## Zn2SiO4-II, Mo atom occupying a Si lattice site, 1 in 6
SCAN+rVV10 results
total magnetic moment per cell: 2.005 μB
maximum local spin moment: 1.563 μB

## Sc2S3 in C2/c, #15, neutral Sc vacancy (site 1 of 2), 30-atom cell
WC results
remark: doubtful: the moment doesn't fit the electron count, so bands are partly filled on this k-mesh
total magnetic moment per cell: 1.74 μB
maximum local spin moment: 0.280 μB

## Ba2CaPd3O6 in Fmmm, Cu substituting for Pd (site 2 of 2), 1 in 6
DFT-PBEsol results
total magnetic moment per cell: 1 μB
maximum local spin moment: 0.514 μB

## cubic BaSi2, Nb atom occupying a Si lattice site, 1 in 16
DFT-PBEsol results
total magnetic moment per cell: 3.001 μB
maximum local spin moment: 1.380 μB

## Co4Ga3Ge in R3, #146, As atom occupying a Ge lattice site, 1 in 4
DFT-PBEsol results
remark: doubtful: two programs disagree under PBEsol
total magnetic moment per cell: 8.534 μB

## antifluorite Li2O, Ir atom occupying a Li lattice site, 1 in 32
SCAN results
total magnetic moment per cell: 2 μB
maximum local spin moment: 1.404 μB

## Ti3VCo4 in P4/mmm, #123, Mg atom occupying a Ti lattice site (14-fold site), 1 in 12
DFT-PBEsol results
remark: doubtful
total magnetic moment per cell: 15.81 μB

## SrTa4O11 in P6_322, #182, Hf atom occupying a Ta lattice site (site 2 of 2), 1 in 8
mBEEF results
total magnetic moment per cell: 1.001 μB
maximum local spin moment: 0.406 μB

## NiRe2O8 in P-3m1, #164, W atom occupying a Re lattice site, 1 in 6
LDA+U results
total magnetic moment per cell: 7 μB
maximum local spin moment: 1.768 μB

## powellite (CaMoO4), Fe atom occupying a Ca lattice site, 1 in 4
TM results
total magnetic moment per cell: 4 μB
maximum local spin moment: 3.638 μB

## Mg2Cd4ZnSe7 in R3m, neutral Mg vacancy (site 1 of 2), 42-atom cell
DFT-PBEsol results
remark: doubtful: the moment doesn't fit the electron count, so bands are partly filled on this k-mesh
total magnetic moment per cell: 1.127 μB
maximum local spin moment: 0.166 μB

## ilmenite-type LiNbO3 in R-3, #148, Ni atom occupying a Li lattice site, 1 in 8
PBEsol+SOC results
total magnetic moment per cell: 0.999 μB
maximum local spin moment: 1.063 μB
highest atom-resolved orbital moment mL in absolute value: 0.138 μB

## geikielite (MgTiO3), Ir atom occupying a Ti lattice site, 1 in 8
LDA+U results
total magnetic moment per cell: 1 μB
maximum local spin moment: 0.581 μB

## In6AlN7 in R3m, #160, Ge atom occupying a N lattice site (site 5 of 7), 14.3% Ge
DFT-HSE06 results
remark: doubtful
total magnetic moment per cell: 0.125 μB
maximum local spin moment: 0.022 μB

## willemite-type Zn2GeO4, Ga atom occupying a Ge lattice site, 1 in 6
OFR2 results
total magnetic moment per cell: 1 μB
maximum local spin moment: 0.223 μB

## SiO2 in I-42d, #122, Au atom occupying a Si lattice site, 1 in 16
DFT (LDA) results
total magnetic moment per cell: 1 μB
maximum local spin moment: 0.240 μB

## InAl5P3Sb3 in P3m1, Cd substituting for In, 1 in 4
r2SCAN+rVV10 results
remark: doubtful: the moment doesn't fit the electron count, so bands are partly filled on this k-mesh
total magnetic moment per cell: 0.555 μB
maximum local spin moment: 0.082 μB

## NaBa3Ru2O9 in P63/mmc, Mn substituting for Ru, 1 in 4
DFT-PBEsol results
remark: not the ground state
total magnetic moment per cell: 9 μB
maximum local spin moment: 1.740 μB

## LaMn4Se8 in R-3m, #166, neutral Se vacancy (site 2 of 2), 26-atom cell
DFT-HSE06 results
remark: doubtful: the cells may differ in a second way, such as a distortion that only some of them made, so their differences needn't come from the stated change
total magnetic moment per cell: 32 μB
maximum local spin moment: 4.370 μB

## BaNb2O6 in Pbam, #55, Ge atom occupying an O lattice site (site 3 of 3), 8.33% Ge
DFT-PBEsol results
remark: doubtful
total magnetic moment per cell: 0.133 μB
maximum local spin moment: 0.026 μB

## Sr2Bi2O5 in Pnma, Ge substituting for Bi (site 1 of 2), 1 in 8
r2SCAN+rVV10 results
total magnetic moment per cell: 1 μB
maximum local spin moment: 0.126 μB

## TlCrOsO6 in P312, #149, neutral interstitial Tl, 27-atom cell
DFT-PBEsol results
remark: doubtful: the moment doesn't fit the electron count, so bands are partly filled on this k-mesh
total magnetic moment per cell: 9.852 μB
maximum local spin moment: 1.878 μB

## Mg6VZnO8 in P4/mmm, #123, neutral Mg vacancy (site 3 of 3), 32-atom cell
DFT-r2SCAN results
total magnetic moment per cell: 4 μB
maximum local spin moment: 1.612 μB

## YCuO3 in Pbcm, N substituting for O (next to 2 Cu), 1 in 24
DFT (LDA) results
total magnetic moment per cell: 1 μB
maximum local spin moment: 0.852 μB